Calculated properties

- tetragonal Al2Fe3Ti [P4/mmm], -2.4% biaxial strain in the (001) plane: MS2 net spin moment 0.13 Bohr magnetons per atom
- cubic CoMo4Nb [F-43m]: DFT (PBEsol) (remark: not the ground state) net spin moment 0.36 Bohr magnetons per atom